r2SCAN predicts that an O atom (bonded to 1 In and 2 Ga; 2.61 Å from the defect) at an O vacancy (charge 0; the missing O was bonded to 3 Ga; nearest metals Ga at 1.5 Å, Ga at 1.8 Å, Ga at 2.1 Å, Ga at 3.2 Å and Ga at 3.5 Å) in amorphous In-Ga oxide (In:Ga = 1:5) (remark: such values missed their lab check; a learned potential made the glass) has an electric quadrupole coupling constant C_Q of the O-17 nucleus of 5.01 MHz and a ηQ of 0.76.
LAK on r²SCAN geometries gives an O atom (bonded to 1 In, 2 Ga and 1 Zn; 3.96 Å from the defect) at an O vacancy holding one H (charge +1; as H on metal; the missing O was bonded to 1 In and 2 Ga; nearest metals Ga at 1.9 Å, In at 2.0 Å, Ga at 2.9 Å, In at 3.1 Å and Zn at 3.3 Å) in a-InGaZnO (In:Ga:Zn = 1:2:1) (remark: such values missed their lab check; a learned potential made the glass; includes a lasting rearrangement of the glass) an electric quadrupole coupling constant C_Q of the O-17 nucleus of 4.12 MHz.